First-principles data

Rb2GeTeO6 (space group R3), gap: HSE06, wavelength: 589, thickness: 500
functional: an independent-particle absorption spectrum with spin-orbit coupling (PBE, with HSE06's shift)
calculated SOC-included offset of the absorption edge above E_g: 0.56 eV
polarization anisotropy of the absorption onset with spin-orbit coupling: 0.02 eV
absorption coefficient at 589 nm with SOC: 0.00 per μm
upper limit of solar power conversion efficiency (PCE) for a 500 nm film with SOC included: 0.0 %
n(589 nm) with SOC: 1.82
Δn (589 nm, with SOC): 0.040